Computed values

| Formula | Theory | Remark | Result |
|---|---|---|---|
| film of a-Zr0.7Er0.3O1.85 on 4H-SiC | r2SCAN with hybrid band edges | a learned potential made the glass; 4f levels left out | valence band offset (barrier for holes) 2.204 eV |
| ZrAl3(001) [I4/mmm] on top of NaF(100) [Fm-3m] | r2SCAN+rVV10 | this method failed a lab check: work of separation | ideal work of separation (W_sep) 0.35 J/m^2 |